## MgNiGe (Pnma), (100) surface, ending in Ni over Ge and, on the other side, ending in 2 Mg over Ni
r2SCAN results
mean surface energy: 1.35 J/m²
mean tensile surface stress averaged over directions: 1.5 N/m

## La8Nb7O22 (Ccc2), (110) surface, ending in O over LaNbO2 and, on the other side, ending in O over NbO
r2SCAN results
mean surface energy: 1.63 J/m²
mean tensile surface stress averaged over directions: 1.1 N/m

## NbAu2 (P6/mmm), (0001) surface, ending in Nb over 2 Au and, on the other side, ending in 2 Au over Nb
r2SCAN results
mean surface energy: 1.72 J/m²
mean tensile surface stress averaged over directions: 1.7 N/m

## (10-11)-oriented Li$_{2}$IrSi$_{3}$ surface (P6$_{3}$/mmc), terminated by Li over Si (out of LiSi) and Ir and, on the other side, terminated by Li (out of LiSi) over 2 Si, Ir, 2 Si, Li, LiSi and Ir
r2SCAN results
mean surface energy: 1.35 J/m²
mean tensile surface stress averaged over directions: 0.8 N/m

## (011)-oriented AgAlTeS surface (I2$_{1}$2$_{1}$2$_{1}$), terminated by Ag over Te and, on the other side, terminated by S over Al
r2SCAN+rVV10 results
mean surface energy: 0.43 J/m²
mean tensile surface stress averaged over directions: 0.2 N/m

## (011)-oriented CuMnO$_{3}$F surface (Imma), terminated by a half-occupied layer of F over 2 O and, on the other side, terminated by a half-occupied layer of F over O
r2SCAN results
mean surface energy: 1.28 J/m²
mean tensile surface stress averaged over directions: 1.1 N/m

## (20-1)-oriented Cu$_{2}$CdSnSeS$_{3}$ surface (Cm), terminated by Cu$_{2}$SeS over CdSnS$_{2}$ and, on the other side, terminated by CdSnS$_{2}$ over Cu$_{2}$SeS
r2SCAN results
mean surface energy: 0.51 J/m²
mean tensile surface stress averaged over directions: 0.5 N/m

## BeSiAsP (I212121), (110) surface, ending in BeSiAs2 over BeSiP2 and, on the other side, ending in BeSiP2 over BeSiAs2
r2SCAN results
mean surface energy: 1.09 J/m²
empty surface states below conduction bottom: 0.52 eV
mean tensile surface stress averaged over directions: 0.7 N/m

## (101)-oriented TbV$_{4}$Fe$_{8}$ surface (I4/mmm), terminated by Fe over V and, on the other side, terminated by TbV$_{2}$Fe$_{2}$ over Fe
r2SCAN results
mean surface energy: 2.35 J/m²
mean tensile surface stress averaged over directions: 1.5 N/m

## (10-11)-oriented CaAlSiH surface (P3m1), terminated by H over Al and, on the other side, terminated by Si over Ca
r2SCAN results
mean surface energy: 1.25 J/m²
mean tensile surface stress averaged over directions: 0.3 N/m

## (110)-oriented GaTi$_{2}$V$_{2}$Se$_{8}$ surface (Imm2), terminated by 4 Se over TiV
r2SCAN results
mean surface energy: 0.31 J/m²
mean tensile surface stress averaged over directions: 1.0 N/m

## (0001)-oriented W$_{2}$SeS$_{3}$ surface (P-6m2), terminated by Se over W and, on the other side, terminated by S over W, S, S, W, S and S
r2SCAN+rVV10 results
mean surface energy: 0.20 J/m²
cleavage energy: 25.2 meV/Å²
mean tensile surface stress averaged over directions: 0.0 N/m

## Ba4CaMg (P4/mmm), (100) surface, ending in Ba2Ca over Ba2Mg and, on the other side, ending in Ba2Mg over Ba2Ca
r2SCAN results
mean surface energy: 0.43 J/m²
mean tensile surface stress averaged over directions: 0.3 N/m

## Ag2CdSiSe2S2 (C2), (001) surface, ending in half a plane of Cd over Se
r2SCAN results
mean surface energy: 0.41 J/m²
mean tensile surface stress averaged over directions: 0.0 N/m

## (100)-oriented Cu3Au-type TiPt$_{3}$ surface, terminated by TiPt over 2 Pt and, on the other side, terminated by 2 Pt over TiPt
r2SCAN results
mean surface energy: 2.34 J/m²
mean tensile surface stress averaged over directions: 3.2 N/m

## (010)-oriented SrCa$_{3}$Te$_{4}$ surface (Cmmm), terminated by SrCaTe$_{2}$ over Ca$_{2}$Te$_{2}$ and, on the other side, terminated by Ca$_{2}$Te$_{2}$ over SrCaTe$_{2}$
r2SCAN+rVV10 results
mean surface energy: 0.45 J/m²
mean tensile surface stress averaged over directions: 0.7 N/m